Computed values

Q: What does PBEsol+D3 give for tetragonal BaCa3H4N4 in I4mm, #107 (remark: doubtful: the cell and its end members may not have kept one structure)?
A: The mixing energy relative to BaHN and CaHN in the I4mm structure is 56.41 meV/atom.